Simulation summary

formula; space group; system; functional; remark; result; observed
Sr2CaP4; Fdd2; (010) surface, 4.3 Å film; GW (G₀W₀@PBEsol); -; theoretical electronic band gap 2.81 eV; -
Mg₆IrBi₂; P31m; Bi_Mg[0] (9-fold site), 27-atom cell; mBEEF; -; density of states within about 0.4 eV of the Fermi energy 0.303 states/eV per atom; -
SrHfPt; P4/nmm; -; SevenNet-0 (machine-learned potential); doubtful: it relaxed to a cell whose proportions differ from the given one's by over 8%; bulk modulus 40 GPa; -
Ta2Pd; Fmmm; (010) surface, 12.8 Å film; HSE12; -; work function φ 4.19 eV; -
Sc4Ru3Si; -; (110) film, about 9 Å thick (on the ordered crystal's own axes); DFT-HSE06; -; theoretical electronic band gap 0.00 eV; -
SrInB₂O₆; R-3; Oᵢ[0], 40-atom cell; DFT-PBEsol; doubtful: the average over energy may be far from the value at the Fermi level itself, and can even change the other way; density of states within about 0.4 eV of the Fermi energy 0.465 states/eV per atom; -
rock-salt PbSe; Fm-3m; -; DFT-HSE06; -; "theoretical largest Eg near the Fermi energy 0.827 eV; theoretical HOMO-LUMO energy gap ΔEHL 0.827 eV"; band gap 0.28 eV (300 K)
Y₃PtIn₅; P31m; Ge_In (9-fold site), 1 in 15; DFT-PBEsol; -; energy of substitution -0.45 eV; -